Computed values

Calculations on the aqueous half-reaction [CeF(H2O)7]³⁺ + e⁻ ⇌ [CeF(H2O)7]²⁺ with ωB97M-V/SMD//B3LYP-D4 with 12 explicit outer waters (remark: the method's mean absolute error on like measurements is 0.19 V; a structure keeps a stray imaginary mode) yield a standard electrode potential relative to the standard hydrogen electrode (SHE) of 1.88 V.

Calculations on an isolated pair of neutral V and Mn atoms (lowest electronic state found, spin-unrestricted) with scalar-relativistic MP2 (remark: unlike r2SCAN's) yield a Nα − Nβ at R = 0.5 Å of 0.00.

With RPBE//r2SCAN+rVV10, we obtain for the reaction PH3(g) → PH2* + H* (dissociative adsorption; PH2 goes to the Si atom and H to the P atom) at the two atoms of one dimer (bare Si and bare P) on clean Si(001)-(2×1) (cell cross-section 2.36 nm² parallel to the surface) (remark: r2SCAN+rVV10 missed its lab check on barriers; a lower path may exist) an ETS − E(separated reactants) of 0.35 eV and a barrier for the reverse reaction of 1.35 eV.

With ωB97M-V without VV10//ωB97X-D3(BJ), we obtain for gaseous AsHPh (name: hydrido(phenyl)arsenic) (remark: not checked against measurements) an isotropic static electronic polarizability of 15.7 Å^3.